1. aqueous SiH(SiH$_{3}$)$_{2}$-SiH$_{3}$ + H2O reaction assisted by H$_{3}$PO$_{4}$ (Si–Si cleavage in a cluster model of silicon), 3 extra explicit H2O, [etchant] = 1 M, associative pathway: ωB97M-V/C-PCM//B3LYP-D4 (remark: this method missed its lab check; in ωB97M-V/SMD it lies below a neighboring minimum, so is no barrier from that side) Gibbs free energy of the first transition state (Si-O bond formation and 2 H transfers) relative to the separated reactants at 25 °C 146.4 kJ mol⁻¹
2. aqueous-phase scission of the Si–Si bond in SiH$_{3}$-SiH$_{3}$ (a molecular model of silicon) by HF, 3 extra explicit H2O, [etchant] = 1 M, associative pathway: ωB97M-V/C-PCM//B3LYP-D4 (remark: this method missed its lab check; in ωB97M-V/SMD it lies below a neighboring minimum, so is no barrier from that side) Gibbs free energy of the first transition state (Si-F bond formation and 2 H transfers) relative to the separated reactants at 25 °C 94.8 kJ mol⁻¹
3. OH⁻-mediated Ge–Si bond scission in the SiGe model cluster GeF$_{3}$-SiH$_{3}$ in water, 3 extra explicit H2O, [etchant] = 1 M, associative pathway: ωB97M-V/SMD//B3LYP-D4 (remark: this method missed its lab check; no saddle was found, so a constrained structure stands in for it; in ωB97M-V/SMD it lies below a neighboring minimum, so is no barrier from that side) G(TS1) − G(separated reactants) for Ge–O bond formation with H transfer at 25 °C 30.0 kJ mol⁻¹
4. aqueous cleavage of the Si-O bond of SiH-O at a corner of the cage Si4O6, whose other corners bear H (a cluster model of hydrogen silsesquioxane) by H3PO4, 3 extra explicit H2O, [etchant] = 1 M, associative pathway: PBE0-D3(BJ)/SMD//B3LYP-D4 (remark: this method missed its lab check; in ωB97M-V/SMD it lies below a neighboring minimum, so is no barrier from that side) first transition-state free energy referenced to the reactants at infinite separation (silicon–oxygen bond formation, 25 °C) 33.2 kJ mol⁻¹
5. the aqueous oxidation of the Ge-Ge bond of GeH(OH)2-GeH3 (a cluster model of germanium) by H2O2, 3 further explicit waters, etchant at 1 mol/L, multistep oxidation: PBE0-D3(BJ)/SMD//B3LYP-D4 (remark: this method missed its lab check; in ωB97M-V/SMD it lies below a neighboring minimum, so is no barrier from that side) Gibbs free energy of the first transition state (Ge-O bond formation and 2 H transfers) relative to the separated reactants at 25 °C 77.7 kJ mol⁻¹
6. the aqueous oxidation of the Si-C bond of Si(OH)3-CH2SiH3 (a cluster model of SiC or SiCO) by H2O2 with F⁻, 3 further explicit waters, etchant at 1 mol/L, its parts already together, multistep oxidation: LC-ωPBE-D3(BJ)/SMD//B3LYP-D4 (remark: this method missed its lab check; in ωB97M-V/SMD it lies below a neighboring minimum, so is no barrier from that side) G(TS1) − G(separated reactants) for Si–O bond formation with H transfer at 25 °C 66.0 kJ mol⁻¹
7. OH⁻-mediated Ge–Si bond scission in the SiGe model cluster GeH(GeH$_{3}$)(SiH$_{3}$)-SiH$_{3}$ in water, extra explicit H2O: 3, etchant: 1 mol/L, pathway: direct, no adduct: LC-ωPBE-D3(BJ)/SMD//B3LYP-D4 (remark: this method missed its lab check; no saddle was found, so a constrained structure stands in for it) ΔG‡(TS1) from separated reactants for Ge–O formation, Ge–Si cleavage and H transfer at 25 °C 143.0 kJ mol⁻¹
8. the aqueous cleavage of the Si-O bond of Si(OH)3-OGa(OH)2(H2O) (a cluster model of a silicate of Ga) by HF2⁻, 3 further explicit waters, etchant at 1 mol/L, associative path: ωB97M-V/C-PCM//B3LYP-D4 (remark: this method missed its lab check; in ωB97M-V/SMD it lies below a neighboring minimum, so is no barrier from that side; includes the metal's uptake of water; the metal may hold too few waters; forms with a further bridge, which can be much lower, were left out) first transition-state free energy referenced to the reactants at infinite separation (silicon–fluorine bond formation, 25 °C) 19.9 kJ mol⁻¹
9. aqueous reaction of HF with the hydrogen-terminated Si10 cage that cleaves the SiHF-Si bond at an edge site representing the (100) surface, 3 extra explicit H2O, [etchant] = 1 M, associative pathway: PBE0-D3(BJ)/SMD//B3LYP-D4 (remark: this method missed its lab check; in ωB97M-V/SMD it lies below a neighboring minimum, so is no barrier from that side) G(TS1) − G(separated reactants) for Si–F bond formation with H transfer at 25 °C 34.4 kJ mol⁻¹, Gibbs free energy of TS3 (H transfer) relative to the separated reactants at 25 °C 63.0 kJ mol⁻¹
10. Si-F bond breaking on halogen-etched silicon with H2O as the attacking species (Si(SiH$_{3}$)$_{3}$-F cluster, aq.), neat H₂O, associative path, 3 added explicit H₂O: ωB97M-V/SMD//B3LYP-D4 (remark: this method missed its lab check; in ωB97M-V/SMD it lies below a neighboring minimum, so is no barrier from that side) Gibbs free energy of the first transition state (Si-O bond formation and 2 H transfers) relative to the separated reactants at 25 °C 71.8 kJ mol⁻¹
11. water-induced Si–O bond rupture in the HSQ model compound SiH$_{2}$(OSiH$_{3}$)–OSiH$_{3}$ in aqueous media, neat H₂O, associative path, 3 added explicit H₂O: LC-ωPBE-D3(BJ)/SMD//B3LYP-D4 (remark: this method missed its lab check; in ωB97M-V/SMD it lies below a neighboring minimum, so is no barrier from that side; the vibrations don't confirm a saddle) first transition-state free energy referenced to the reactants at infinite separation (silicon–oxygen bond formation, 25 °C) 39.9 kJ mol⁻¹
12. aqueous cleavage of the Si-O bond of Si(OH)2-O in the ring Si(OH)2O(SiH2O)3 (a cluster model of SiO2) by acid hydrolysis with H3O⁺, 3 extra explicit H2O, [etchant] = 1 M, associative pathway: PBE0-D3(BJ)/SMD//B3LYP-D4 (remark: this method missed its lab check; in ωB97M-V/SMD it lies below a neighboring minimum, so is no barrier from that side; probably too high, as the hydronium must stay beside the bond) first transition-state free energy referenced to the reactants at infinite separation (silicon–oxygen bond formation, 25 °C) 83.8 kJ mol⁻¹, ΔG‡(TS2, H transfer) measured from the separated reactants at 25 °C 88.4 kJ mol⁻¹
13. Si–H bond scission by OH⁻(aq) in the SiGe model cluster Si(GeH$_{3}$)F$_{2}$–H, 3 extra explicit H2O, [etchant] = 1 M, associative pathway: ωB97M-V/C-PCM//B3LYP-D4 (remark: this method missed its lab check; no saddle was found, so a constrained structure stands in for it) G(TS1) − G(separated reactants) for Si–O bond formation with H transfer at 25 °C 36.7 kJ mol⁻¹
14. the aqueous cleavage of the Ga-O bond of Ga(OH)2(H2O)-OZn(OH)(H2O)2 (a cluster model of an oxide of In, Ga, Zn or Sn, such as IGZO or ITO) by oxalic acid, 3 further explicit waters, etchant at 1 mol/L, a path on which the metal first binds the new group: LC-ωPBE-D3(BJ)/SMD//B3LYP-D4 (remark: this method missed its lab check; the vibrations don't confirm a saddle; includes the metal's uptake of water; the metal may hold too few waters; forms with a further bridge, which can be much lower, were left out) first transition-state free energy referenced to the reactants at infinite separation (gallium–oxygen bond formation, 25 °C) -13.4 kJ mol⁻¹
15. aqueous cleavage of the Si-O bond of Si(OH)3-OB(OH)3⁻ (a cluster model of borosilicate glass) by water, neat H₂O, associative path, 3 added explicit H₂O: PBE0-D3(BJ)/SMD//B3LYP-D4 (remark: this method missed its lab check; in ωB97M-V/SMD it lies below a neighboring minimum, so is no barrier from that side) G(TS1) − G(separated reactants) for Si–O bond formation with H transfer at 25 °C 63.4 kJ mol⁻¹
16. oxidation in water of the germanium–hydrogen bond of GeH(GeH$_{3}$)F-H, a cluster representing germanium, by H$_{2}$O$_{2}$, multistep oxidation in 1 M etchant with 3 extra explicit solvent waters: ωB97M-V/C-PCM//B3LYP-D4 (remark: this method missed its lab check; in ωB97M-V/SMD it lies below a neighboring minimum, so is no barrier from that side) Gibbs free energy of the first transition state (Ge-O bond formation and 2 H transfers) relative to the separated reactants at 25 °C 73.2 kJ mol⁻¹
17. breaking of the Si-O bond in a cluster model of SiO$_{2}$, SiF$_{3}$-OSiH$_{3}$, on reaction with H$_{3}$PO$_{4}$ in the aqueous phase, 3 extra explicit H2O, [etchant] = 1 M, associative pathway: ωB97M-V/SMD//B3LYP-D4 (remark: this method missed its lab check; in ωB97M-V/SMD it lies below a neighboring minimum, so is no barrier from that side) first transition-state free energy referenced to the reactants at infinite separation (silicon–oxygen bond formation, 25 °C) 23.4 kJ mol⁻¹, Gibbs free energy of TS3 (H transfer) relative to the separated reactants at 25 °C 15.1 kJ mol⁻¹
18. the aqueous cleavage of the Ge-Ge bond of GeH3-GeH3 (a cluster model of germanium) by water, 3 further explicit waters, in pure water, direct path with no adduct: ωB97M-V/SMD//B3LYP-D4 (remark: this method missed its lab check; no saddle was found, so a constrained structure stands in for it) G(TS1) − G(separated reactants) for Ge-O formation and Ge-Ge cleavage at 25 °C 165.8 kJ mol⁻¹
19. the aqueous cleavage of the Si-H bond of SiH(GeH3)F-H (a cluster model of SiGe) by OH⁻, 3 further explicit waters, etchant at 1 mol/L, associative path: DLPNO-CCSD(T)/CBS//B3LYP-D4 plus ωB97M-V/SMD solvation (remark: this method missed its lab check; no saddle was found, so a constrained structure stands in for it; in ωB97M-V/SMD it lies below a neighboring minimum, so is no barrier from that side) G(TS1) − G(separated reactants) for Si–O bond formation with H transfer at 25 °C 32.3 kJ mol⁻¹
20. the aqueous cleavage of the Ge-Si bond of Ge(SiH3)F2-SiH3 (a cluster model of SiGe) by OH⁻, 3 further explicit waters, etchant at 1 mol/L, associative path: LC-ωPBE-D3(BJ)/SMD//B3LYP-D4 (remark: this method missed its lab check; no saddle was found, so a constrained structure stands in for it) first transition-state free energy referenced to the reactants at infinite separation (germanium–oxygen bond formation, 25 °C) 33.7 kJ mol⁻¹
21. breaking of the boron–oxygen bond of BF$_{2}$–OSi(OH)$_{3}$, a molecular model of borosilicate glass, by the F⁻ anion in water, 3 extra explicit H2O, [etchant] = 1 M, associative pathway: r2SCAN-D4/SMD//B3LYP-D4 (remark: this method missed its lab check; no saddle was found, so a constrained structure stands in for it; in ωB97M-V/SMD it lies below a neighboring minimum, so is no barrier from that side) first transition-state free energy referenced to the reactants at infinite separation (boron–oxygen bond formation, 25 °C) 1.2 kJ mol⁻¹
22. OH⁻ attack on Si(SiH$_{3}$)$_{3}$–F (molecular model of silicon after a halogen etch) in water with rupture of the Si–F bond, 6 extra explicit H2O, [etchant] = 1 M, associative pathway: ωB97M-V/SMD//B3LYP-D4 (remark: this method missed its lab check; in ωB97M-V/SMD it lies below a neighboring minimum, so is no barrier from that side) G(TS1) − G(separated reactants) for Si–O bond formation with H transfer at 25 °C 7.6 kJ mol⁻¹
23. Si(OH)$_{3}$–OSiH$_{3}$ + H2O (aqueous Si–O cleavage, SiO$_{2}$ cluster model), neat H₂O, associative path, 3 added explicit H₂O: PBE0-D3(BJ)/SMD//B3LYP-D4 (remark: this method missed its lab check; in ωB97M-V/SMD it lies below a neighboring minimum, so is no barrier from that side) first transition-state free energy referenced to the reactants at infinite separation (silicon–oxygen bond formation, 25 °C) 56.3 kJ mol⁻¹, ΔG(TS2, 2 H transfers) vs. separated reactants at 25 °C 75.1 kJ mol⁻¹, Gibbs free energy of TS3 (H transfer) relative to the separated reactants at 25 °C 75.4 kJ mol⁻¹
24. H$_{3}$O⁺-assisted cleavage of the Si-N bond in SiH$_{2}$(NH$_{2}$)-NHSiH$_{3}$ (a model cluster for hydrogen-rich silicon nitride or polysilazane) by aqueous HF, explicit solvation by 3 extra waters, 1 molar etchant in preassociated form, associative channel: PBE0-D3(BJ)/SMD//B3LYP-D4 (remark: this method missed its lab check; no saddle was found, so a constrained structure stands in for it) first transition-state free energy referenced to the reactants at infinite separation (silicon–oxygen bond formation, 25 °C) -6.8 kJ mol⁻¹, relative Gibbs energy of transition state 5 (Si–N scission, 25 °C, separated reactants = 0) -61.1 kJ mol⁻¹